crystal	space group	case	method	result
Ag$_{4}$TiMg	Cmmm	-	rVV10	DOS near E$_{F}$ (about ±0.2 eV) 0.502 states/eV per atom
SnZnBa	C2/m	-	HSE06	DOS near E$_{F}$ (about ±0.2 eV) 0.120 states/eV per atom
ZrTi5O3	P31m	-	HSE06	DOS near E$_{F}$ (about ±0.2 eV) 0.235 states/eV per atom
InTi$_{5}$	P$\bar{6}$2m	-0.5% equibiaxial strain in (0001)	MGGAC	DOS near E$_{F}$ (about ±0.2 eV) 0.717 states/eV per atom
RhIrSr$_{2}$N$_{2}$	Pmmm	-	r2SCAN	DOS near E$_{F}$ (about ±0.2 eV) 0.316 states/eV per atom; direction-averaged ω$_{p}$ 5.365 eV; direction-averaged ρλ 14.21 10⁻¹⁶ Ω m²
Nb2Cr	I4/mcm	-	HISS	DOS near E$_{F}$ (about ±0.2 eV) 0.659 states/eV per atom
CuPdRuNb	Pmmm	-	WC	DOS near E$_{F}$ (about ±0.2 eV) 0.270 states/eV per atom; mean Fermi velocity ⟨v$_{F}$⟩ 4.465 10⁵ m/s
Au$_{3}$Ni	I4/mmm	-	PBEsol	DOS near E$_{F}$ (about ±0.2 eV) 0.566 states/eV per atom; direction-averaged ω$_{p}$ 6.230 eV; ab-plane unscreened plasma frequency 6.231 eV; c-axis Drude plasma frequency 6.228 eV; direction-averaged ρλ 8.927 10⁻¹⁶ Ω m²; bulk resistivity × MFP, basal plane 8.993 10⁻¹⁶ Ω m²
platinum diantimonide	Fm$\bar{3}$m	-	HSE06	DOS near E$_{F}$ (about ±0.2 eV) 0.260 states/eV per atom
GaAlCaSr	F$\bar{4}$3m	-	OFR2	DOS near E$_{F}$ (about ±0.2 eV) 0.542 states/eV per atom; mean Fermi velocity ⟨v$_{F}$⟩ 5.420 10⁵ m/s
Al$_{2}$InTi$_{3}$	P4/mmm	-	rSCAN	DOS near E$_{F}$ (about ±0.2 eV) 0.760 states/eV per atom
Ga$_{5}$ZnHf$_{2}$	Cmmm	-	PBEsol	DOS near E$_{F}$ (about ±0.2 eV) 0.429 states/eV per atom
In2N	R-3m	-	PBEsol	DOS near E$_{F}$ (about ±0.2 eV) 0.265 states/eV per atom
PtSi4C4Sn	P3m1	+1.5% biaxial strain in the (11-20) plane	TM	DOS near E$_{F}$ (about ±0.2 eV) 0.168 states/eV per atom; E(ε) − E(0) 6.818 meV atom⁻¹; average of the two in-plane principal stresses (tension taken as positive) 5.975 GPa
AgPd$_{3}$Hf$_{2}$	P4mm	+1% axial strain along [001] at fixed cross-section	HSEsol+SOC	DOS near E$_{F}$ (about ±0.2 eV) 0.264 states/eV per atom; E(ε) − E(0) 1.473 meV atom⁻¹; uniaxial stress (tension positive) 2.695 GPa
vanadium monoboride	Pnma	-	PBEsol	DOS near E$_{F}$ (about ±0.2 eV) 0.276 states/eV per atom; E − E(Cmcm) 9.57 meV atom⁻¹
AlAgLaSr	F$\bar{4}$3m	-	r2SCAN-L	DOS near E$_{F}$ (about ±0.2 eV) 0.758 states/eV per atom; mean Fermi velocity ⟨v$_{F}$⟩ 3.834 10⁵ m/s
Al$_{4}$Au$_{5}$Hf	P4/mmm	keeping the HfIr$_{5}$Al$_{4}$ lattice	PBEsol	DOS near E$_{F}$ (about ±0.2 eV) 0.355 states/eV per atom
NiTa	P4/mmm	keeping the TaPt lattice	r2SCAN+SOC	DOS near E$_{F}$ (about ±0.2 eV) 0.908 states/eV per atom; largest local magnetic moment (spin contribution) 0.278 μB; magnitude of the largest atomic orbital magnetic moment 0.026 μB
GeSiC	P3m1	under 3 GPa	GFN1-xTB (tight binding)	DOS near E$_{F}$ (about ±0.2 eV) 0.193 states/eV per atom
GaTaTiC	P$\bar{3}$m1	-	SCAN	DOS near E$_{F}$ (about ±0.2 eV) 0.272 states/eV per atom
Zn$_{2}$Ni$_{6}$C	Fm$\bar{3}$m	-	LDA (VWN)	DOS near E$_{F}$ (about ±0.2 eV) 0.197 states/eV per atom
In$_{4}$Se$_{3}$S$_{2}$	C2/m	-	r2SCAN	DOS near E$_{F}$ (about ±0.2 eV) 0.241 states/eV per atom
ZnPd$_{5}$	Cmmm	-	LDA	DOS near E$_{F}$ (about ±0.2 eV) 1.032 states/eV per atom
Pt$_{3}$V$_{2}$	I4/mmm	-	r2SCAN+SOC	DOS near E$_{F}$ (about ±0.2 eV) 0.632 states/eV per atom
AlAuMo	I4mm	-	r2SCAN-L	DOS near E$_{F}$ (about ±0.2 eV) 0.518 states/eV per atom; mean Fermi velocity ⟨v$_{F}$⟩ 4.165 10⁵ m/s
Ga$_{2}$AgRh$_{3}$	P2/m	-	r2SCAN	DOS near E$_{F}$ (about ±0.2 eV) 0.515 states/eV per atom
B2 CoGa	Pm-3m	+6.75% shear strain between [001] and [110]	HSE06	DOS near E$_{F}$ (about ±0.2 eV) 0.274 states/eV per atom; mean Fermi velocity ⟨v$_{F}$⟩ 4.074 10⁵ m/s; E(ε) − E(0) 19.52 meV atom⁻¹; shear stress σ$_{s}$ 8.220 GPa
WOF$_{3}$	Cmcm	+2.4% equibiaxial strain in (100)	HSE06	DOS near E$_{F}$ (about ±0.2 eV) 0.428 states/eV per atom
AlIr$_{2}$Sr$_{2}$Si	P4mm	-	r2SCAN	DOS near E$_{F}$ (about ±0.2 eV) 0.484 states/eV per atom
V2CSb	P63/mmc	-	mBEEF	DOS near E$_{F}$ (about ±0.2 eV) 0.971 states/eV per atom
Pd$_{3}$Pt$_{5}$	R$\bar{3}$m	-	LDA	DOS near E$_{F}$ (about ±0.2 eV) 1.888 states/eV per atom